Simulation summary

YTa3O9 (P2_1/m, No. 11) was studied in G0W0 with spin-orbit coupling, where its theoretical E_gap equals 4.3 eV.
Within HSE, AlSbO3 (Pcca, No. 54) is found to have a formation energy of -2.1 eV/atom.
the hexagonal Gd(OH)3(10-10) surface was studied in r²SCAN, where its ionization energy equals 6.0 eV.
the InSn4Bi(310) surface (C2/m, No. 12) was studied in r²SCAN, where its work function Φ equals 4.1 eV.
LaTeCl (Pnma, No. 62) was studied in optB86b-vdW, where its density ρ equals 5.98 g/cm3 and its energy above the convex hull of competing phases equals -25 meV atom⁻¹.
Within HSE, chalcopyrite ZnSiAs2 is found to have a theoretical min. direct gap of 1.77 eV and a theoretical SOC-corrected band gap of 1.70 eV. In the lab, ZnSiAs2 (I-42d) shows a smallest direct gap of 2.12 eV (300 K, reflectance spectra) and a band gap of 1.7 eV (chalcopyrite, 298 K).
CsP3O8 (P-1, No. 2) (element: P, site: P3) was studied in the Bethe-Salpeter equation for an X-ray absorption spectrum (on r2SCAN's bands) (remark: at one of P's 3 sites), where its BSE absorption cross-section at the first P K-edge peak equals 0.70 Mb.
Within r2SCAN+rVV10, Cu2CdSiTe2Se2 (C2, No. 5) is found to have a total magnetic moment per atom of 0.0 μB/atom.
Tm6CoBi2 (P-62m) was studied in GGA-PBEsol, where its bulk modulus B0 equals 66 GPa.
CuZnAlTe3 (Cm) was studied in an optimally tuned hybrid (PBE-based), where its optimally tuned short-range exact-exchange fraction equals 32.3 % and its spread Ω of the Wannier function used in the optimal tuning equals 3.13 Å².
Within r2SCAN+rVV10, CrAsS3 (P-1, No. 2) is found to have a density ρ of 3.73 g/cm3, an energy above the convex hull of competing phases of 71 meV atom⁻¹ and a cohesive energy Ec of 3.75 eV/atom.
La4Zn2O (I4/mmm, No. 139) was studied in r²SCAN, where its average interband ε2 from 800 to 2500 nm equals 32.0, its average C_abs/V of a small sphere in water (λ = 700–1350 nm) equals 4.9 μm² per μm³ and its average C_abs/V of a small sphere in water (λ = 400–700 nm) equals 21.5 μm² per μm³.
Within r2SCAN, from the Fermi surface, Ni2Ir (Cmcm) is found to have a ⟨ħω_p⟩ of 5.01 eV.
Cd5Te4S (R3m, No. 160) was studied in r2SCAN+rVV10, where its bulk modulus B0 equals 45 GPa.
Within r2SCANh, of the electrons alone, at long wavelengths, Be2Ge2AsP3 (C2, No. 5) is found to have a birefringence magnitude of 0.035 and a RI of 3.071.
ScAu2Al (Fm-3m) was studied in r²SCAN, where its total magnetic moment per atom equals 0.0 μB/atom.
Sb3Se2 (C2/m, No. 12) was studied in r2SCAN+rVV10, where its volume equals 28 A^3/atom.
1T-TiTe2 (P-3m1, No. 164) was studied in vdW-DF-cx, where its formation energy equals -0.7 eV/atom. Experiment gives it a formation enthalpy of -50.9 kcal/mol.
PbAl2Te4 (P4/nbm, No. 125) was studied in r2SCAN+rVV10, where its theoretical E_gap equals 1.2 eV.
Within r²SCAN, Fe4Al (I4/m, No. 87) is found to have a G-modulus of 74 GPa and a Young's modulus of 191 GPa.
YPtBr (P-3m1) was studied in r²SCAN, where its total magnetic moment per atom equals 0.0 μB/atom.
NiAs-type ScTe was studied in the bands' velocities (r2SCAN, with PBEsol's spin-orbit correction), where its unscreened free-carrier plasma energy (r2SCAN meta-GGA, any SOC correction included) equals 3.12 eV.
Within r²SCAN, CuMg2InSe4 (I-42m, No. 121) is found to have a formation energy of -1.0 eV/atom.
Sc7Ni2S2 (Imm2, No. 44) was studied in r²SCAN, where its density ρ equals 4.01 g/cm3, its energy above the convex hull of competing phases equals 1 meV atom⁻¹, its cohesive energy Ec equals 4.90 eV/atom and its density of states at the Fermi level equals 0.72 per eV per atom.